Computed values

compound, space group, functional, remark, mixing energy relative to Lu3TaO7 and Sc3TaO7 in the C2221 structure [meV/atom]
LuSc2TaO7, C2221, WC, doubtful: it includes the strain energy of another functional's geometry, -31.64